[r2SCAN+rVV10] diamond(100)-(2×1), with one H on each dimer atom, after replacing 11.9 H per nm² by Cl, 1.01 nm^2 surface supercell (remark: this method missed its lab check on level shifts): shift of the vacuum level from the unmodified surface, relative to the potential deep in the slab = 2.42 eV
[PBEsol on r2SCAN geometries] Ta (tantalum) [No. 229], substitutional potassium (remark: not checked against measurements; may not be converged with the cell's size): E_sol(K) vs. bulk K = 6.18 eV
[PBE0-D3(BJ) on r2SCAN+rVV10 geometries] Y2Si2O7 with an amorphous structure, one Ar atom, lowest-energy interstitial site of one cell, centre 2.48 Å from the nearest pristine host atom, shortest contact with the host Ar···O 2.78 Å (remark: not checked against measurements; a learned potential made the glass): incorporation energy E_inc (free-gas reference, negative means bound) = 0.52 eV
[B3LYP-D4/C-PCM with 12 explicit outer waters] [Mo(C2H4O7P2)(H2O)4]⁻ anion in water, octahedral, quartet, ligand bound by 2 phosphoryl O, protonated at alcohol O; ligand, in any protonation state: 1-hydroxyethane-1,1-diphosphonate: mean Mo–O_phosphoryl distance = 2.083 Å, d_avg(Mo–OH₂) = 2.163 Å, n_HB donated to outer-shell waters = 5, number of hydrogen bonds accepted from outer-sphere water molecules = 9
[r2SCAN+rVV10] one vanadium atom on free-standing monolayer 1H-MoSe2 with one molybdenum vacancy (remark: not checked against measurements; a trap on the path costs more to leave; leaving the opening costs more): energy barrier for passing through the monolayer from the landing site = 0.04 eV
[r2SCAN+rVV10] F-terminated amorphous Al2O3 (7.2 F nm⁻²), surface Al atom (bonded to F and 4 O, and to As of the adsorbate; 1.8 Å below the adsorbate-free surface's top heavy atom) beside intact adsorbed AsH3, surface coverage 0.90 nm⁻² (remark: one small patch, and a learned potential made the glass; the surface is metastable, as it has a lower form): internuclear distance of the aluminum-fluorine bond = 1.82 Å, minimum Al–O bond length = 1.83 Å, maximum bond distance r_max(Al–O) = 2.03 Å, bond length between surface Al and adsorbate As = 2.66 Å
[HSE06 hybrid DFT] gallium on the hafnium site near the interface of a-HfO2 on a-InGaZnO4, 2.0 Å from interface 2 in a-HfO2, coordinated by 6 O (remark: one site in one model; a metastable level; this method missed its lab check; includes rebonding): E − E_V of amorphous InGaZnO4 for the vertical 0 → -1 transition = 3.29 eV, energy gained by relaxing the defect in charge state -1 from the geometry of charge state 0 = 2.29 eV, ΔQ = (Σ m_i ΔR_i²)^½ between charge states 0 and -1 = 7.3 amu^½ Å
[PBEsol on HSE06 geometries] zircon-type hafnium silicate, hafnium-site nickel, charge -2, spin 1, about C2v symmetry, nucleus: O with 1 Si at 1.61 Å, 1 Hf at 2.16 Å and 1 Ni at 2.20 Å, 2.2 Å from the atom with the most spin, mean of 2 alike (remark: the sign means little, as η is near 1): electric quadrupole interaction constant eQV_zz/h of O-17 = -2.60 MHz
[r2SCAN meta-GGA] amorphous phase of In-Ga-Zn-O with 1:1:2 cation stoichiometry, Ga atom (bonded to 4 O; 3.51 Å from the defect) at interstitial H (charge -1; as H on metal; nearest metals Ga at 1.7 Å, Zn at 1.8 Å, Zn at 2.3 Å, Ga at 2.4 Å and Ga at 3.5 Å) (remark: not checked against measurements; a learned potential made the glass; usually not the lowest form at this charge; without the cell's charged background, about 0.2 eV higher per unit of positive charge; with the core hole its sign may differ): Ga 1s binding energy shift in the initial-state approximation, relative to the Ga mean in the pristine film = -0.48 eV, initial-state Ga 1s core-level binding energy shift relative to the same atom in the defect-free structure = -0.02 eV
[DD-PBE0 on HSE06 geometries] HfO2 (hafnium oxide) [No. 29], hafnium-site magnesium neighboring hafnium-site scandium, charge 0, spin 1/2, about C1 symmetry, nucleus: Hf with 7 O at 2.07 to 2.23 Å, 2.12 Å from the atom with the most spin (remark: a lower, rearranged state exists; the electron may be partly the host's own; the isotropic part lacks core polarization): Hf-177 isotropic HFCC = -19.1 MHz, ¹⁷⁷Hf anisotropic hyperfine parameter b (A∥ = a + 2b) = -0.68 MHz
[transition-state theory on ωB97M-V//r2SCAN+rVV10] hydroxylated hexagonal La2O3(0001), with 10.0 OH per nm², reaction O-La(C5H5)2* + H2O → O-La(C5H5)(OH)* + CpH (co-reactant's ligand exchange; following O-H* + LaCp3 → O-La(C5H5)2* + CpH; the grafted La is bonded to one O and two OH of the surface), 1.20 nm² cell (remark: r2SCAN+rVV10 missed its lab check on barriers; the barrier may be largely the molecule's release from another site; the products lie above the transition state; the reference surface relaxed to a lower form; the surface rearranged as it relaxed): decadic logarithm of the rate per available site in 1/s, from the gas phase over the barrier, at 1 Torr and 200 °C = 1.2, decadic logarithm of the rate per available site in 1/s, from the gas phase over the barrier, at 1 Torr and 300 °C = 1.4, decadic logarithm of the rate per available site in 1/s, from the gas phase over the barrier, at 1 Torr and 400 °C = 1.6, log10 k (s⁻¹) for barrier crossing from the adsorbed state, 100 °C = 0.2, log10 k (s⁻¹) for barrier crossing from the adsorbed state, 200 °C = 3.0, log10 k (s⁻¹) for barrier crossing from the adsorbed state, 300 °C = 4.8
[transition-state theory on r2SCAN+rVV10] (001)-(2×1) surface of Ge, clean away from the reaction site, reaction SiH2Cl* → SiHCl* + H* (decomposition of an adsorbed fragment; the group's H moves to a surface Ge atom that is three or more bonds from its site, and its Si atom bonds to a surface Ge atom that is two bonds from its site) at the two atoms of one dimer (Ge-SiH2Cl and Ge-Cl), periodic surface cell, 2.56 nm² (remark: this method missed its lab check on barriers; a higher saddle may lie on the way; a state with two lone dangling bonds may have a lower, spin-polarized form; other bonds change too; the reference surface relaxed to a lower form): log10 k (k in s⁻¹) at 300 °C = 1.6, log10 k (k in s⁻¹) at 400 °C = 3.3, log10 k (k in s⁻¹) at 500 °C = 4.5
[r2SCAN-D4/SMD//B3LYP-D4] breaking of the Ge-O bond in a cluster model of GeO, Ge(OH)-OGeOH, on reaction with H3PO4 in the aqueous phase, microsolvated by 3 extra waters, 1 mol/L etchant, associative route (remark: this method missed its lab check; counts from a minimum that may not be reached; rough, as its top isn't a saddle): ΔG‡ at 25 °C (maximum rise in G from the reactants or any prior on- or off-path minimum) = 33.2 kJ mol⁻¹, per-bond log10 TST rate (rate in s⁻¹) for 1 M etchant at T = 25 °C = 7.0
[r2SCAN on r2SCAN+rVV10 geometries] Si(100)-(2×1) with one OH and one H coadsorbed on each dimer in a non-alternating arrangement along the row, intact adsorbed GaCl3, surface coverage 0.85 nm⁻² (remark: the surface is metastable, as it has a lower form): ΔVL on adsorption with respect to the adsorbate-free substrate = 0.85 eV
[r2SCAN meta-GGA] amorphous phase of In-Ga-Zn-O with 3:1:1 cation stoichiometry, O atom (bonded to 3 In and 1 Zn; 3.87 Å from the defect) at an O vacancy with one H 2.7 Å away (charge -1; as H on metal; the missing O was bonded to 4 In; the metals nearest to the vacant site are In at 1.9 Å, In at 2.3 Å, In at 2.6 Å, In at 2.7 Å and In at 2.8 Å) (remark: such values missed their lab check; a learned potential made the glass; it may ionize in a larger cell; metals trap two of the electrons, and in HSE06 such forms are almost never as stable as charge +1): ¹⁷O quadrupolar coupling constant C_Q = 3.85 MHz, asymmetry parameter of the nuclear quadrupole interaction = 0.41
[r2SCAN meta-GGA] cubic SrTiO3 (Pm-3m) with Ta on 6.25% of the Ti sites (1.0×10²¹ cm⁻³), periodic array of neutral dopants, at the undoped r2SCAN lattice, no spin-orbit coupling (remark: not checked against measurements; forms that distort the whole host were lower): height of the Fermi level above the conduction band bottom for rigid-band doping of the pure crystal to the same free-electron density = 0.151 eV, DOS at the Fermi level in the rigid-band approximation (undoped host, same electron density) = 1.3e+22 per eV per cm³